Computed values

The (01-12) surface of HoAl3(BO3)4 in R32 (ending in O over AlBO (out of HoAlB2O2), O and O, from the bulk band edges) was studied in HSE06 (remark: 4f levels left out), where its ionization energy equals 8.63 eV. MgAu2Ga(10-10) in P63/mmc, hexagonal (MgAu2 termination above MgAu2 and, on the other side, 2 Ga termination above MgAu2) was studied in r2SCAN, where its mean surface energy equals 1.04 J/m² and its mean tensile surface stress averaged over directions equals 0.8 N/m. An O vacancy in AlSnSbO6 in P-31c, trigonal was studied in r2SCAN with HSE06 band edges (remark: further charges may be stable), where its zero phonon line (hole capture at charge +1) equals 2.23 eV, its relaxation energy (hole capture at charge +1) equals 1.17 eV, its mean phonon energy (hole capture at charge +1) equals 49 meV, its lower bound on the Huang Rhys factor (hole capture at charge +1) equals 23.8, its classical barrier to nonradiative capture (hole capture at charge +1) equals 0.24 eV and its emission peak if radiative (hole capture at charge +1) equals 1.06 eV. Within r2SCAN, a random solid solution of (NbxBi1−x)2O5 (x = 0.625) in C2/c, monoclinic is found to have a volume of 12.6 Å³/atom. Within r2SCAN, Si-vacancy-assisted migration of Si-site Al in Si (-1 charge state) (remark: In r2SCAN, at the lowest form, the triplet lies only +0.06 eV from the closed shell before it relaxes, and it has a path only in the smaller cell) is found to have a migration barrier (in all three dimensions) of 1.56 eV. NaDySe2(0001) in R-3m, rhombohedral (a half-occupied layer of Na termination above Se) was studied in r2SCAN+rVV10, where its surface energy equals 0.61 J/m2. Within HSE06, Mg on Cu's site in Cu3GaAl2Se6 in C2 (site 4c at 0.17 0.75 0.83) is found to have a transition level above valence band (+1/0) of 1.89 eV and a transition level below conduction band (+1/0) of 0.02 eV. Ge on Mg's site in MgGeP2 in I-42d (in the growth that favours it most) was studied in r2SCAN with HSE06 band edges, where its formation energy with Fermi level at valence band top (charge +2) equals -0.76 eV, its formation energy with Fermi level at valence band top (charge +1) equals 0.27 eV, its formation energy with Fermi level at valence band top (charge 0) equals 1.58 eV, its formation energy with Fermi level at valence band top (charge -1) equals 3.88 eV and its formation energy with Fermi level at valence band top (charge -2) equals 6.11 eV.